Simulation summary

PBEsol on HSE06 geometries predicts that S_O in HfZrO4 (hafnium zirconate) (Pc, no. 7) (polar orthorhombic phase, Hf and Zr in alternate (001) planes, charge -1, spin 1/2, on the O site with 1 Hf and 2 Zr at a mean 2.11 Å, about C1 symmetry, nucleus: Zr with 7 O at 2.01 to 2.34 Å, 3.83 Å from the atom with the most spin) (remark: not checked against measurements) has a ⁹¹Zr quadrupole coupling constant C_Q of 31.8 MHz.
DD-PBE0 on HSE06 geometries gives a nearest-neighbor La_Zr–Nb_Zr pair in monoclinic zirconium oxide (charge +1, spin 1/2, about C1 symmetry, nucleus: Zr with 7 O at 2.03 to 2.51 Å, 2.51 Å from the atom with the most spin) (remark: a lower, rearranged state exists) a ⁹¹Zr quadrupole coupling constant C_Q of 28.2 MHz and a net spin within the atom's Voronoi cell of -0.015 electrons.